Calculated properties

When the Ge_Al–Ge_Al center in alpha-alumina (charge 0, atom: Ge with 6 O at 1.90 to 1.91 Å, part of the defect) is calculated with r2SCAN ΔSCF (remark: such values missed their lab check), the ΔE_B(Ge 2p) relative to Ge_Al (q = +1) is -0.72 eV, the initial-state Ge 2p binding-energy shift with respect to the Ge_Al defect with charge +1 is -0.68 eV and the final-state component of the Ge 2p CLS (vs. Ge_Al with q = +1) is -0.04 eV.
We ran r2SCAN ΔSCF on HSE06 geometries on a Ge atom (bonded to 2 Si at 2.38 Å and 2 Ge at 2.42 to 2.44 Å; 4.4 Å from the defect's centre; 0.7 Å into the Si0.5Ge0.5 from the interface) at interstitial H (charge -1; 0.5 Å into the Si from the interface) in a stack of pseudomorphic Si0.5Ge0.5/Si(001) (remark: atoms' shifts narrowly missed their lab check; one small model of the interface) and found that its ΔBE(Ge 2p) vs. the interior average of defect-free Si0.5Ge0.5 is -0.20 eV.